First-principles data

the reaction N2O* → N2* + O* on Rh(111) precovered with 9.9 O per nm², 1.01 nm² cell by harmonic transition-state theory on rev-vdW-DF2 (remark: this method missed its lab check on clean surfaces' barriers; the barrier may be far too high, as the path may not begin at the reactant's lowest pose; the layer rearranges into a higher form than its reference, and a lower one may exist; the search may have missed a lower arrangement of the layer) -> 200 °C forward rate constant, log10(k/s⁻¹) 0.1, 300 °C forward rate constant, log10(k/s⁻¹) 1.9, 400 °C forward rate constant, log10(k/s⁻¹) 3.2, log10 of the reactive sticking probability at 300 °C, assuming no blocking by the layer -10.6
β-Si3N4(10-10) with 4.5 NH2 and 4.5 NH per nm², surface N atom (bonded to 2 H, and to O of the adsorbate; donating an H bond to N; 0.6 Å above the adsorbate-free surface's top heavy atom) beside reacted O3 (split into H2NO (with NH2 from the slab, with no bond to the surface) and O2 (on Si)), coverage 0.76 per nm² by r²SCAN ΔSCF on r²SCAN+rVV10 geometries (remark: its lab check passed, but had no case like this; other products may be lower; less sure, as electrons probably drifted into a level that the hole pulls down) -> binding energy Eb of the nitrogen 1s level with respect to the vacuum level of the surface without adsorbates (calibrated to one measured line) 405.14 eV, XPS chemical shift of N 1s from the substrate component 3.80 eV, screening component of the substrate-referenced nitrogen 1s binding-energy shift 0.39 eV